At the TASK level, oxygen vacancy near the GeO₂/Ge(001) interface (2-coordinated site (all Ge) in amorphous GeO₂, 0.9 Å away from interface 2) (remark: one site in one model; shallow levels aren't counted) shows a single stable charge state over the full range of E_F in the Ge gap of 0.00 e.
At the r2SCAN level, a Ge dangling bond (Ge_3≡Ge•) with added Cl near the HfO₂/Ge(001) interface (top interface HfO₂/Ge(001), no. 1, 0.4 Å on the Ge side) (remark: one site in one model; shallow levels aren't counted; a lower structure may be missing) shows a single stable charge state over the full range of E_F in the Ge gap of 0.00 e.